We ran DFT (LDA) on a (110) film of CdSe (about 9 Å thick, with S for the outermost Se) and found that its ionization energy is 6.06 eV.
When gallium-site cadmium (Cd_Ga) in a sheet of ordered In0.5Ga0.5S (1 out of 9) is calculated with DFT (r2SCAN) (remark: doubtful), the ionization energy is 6.46 eV.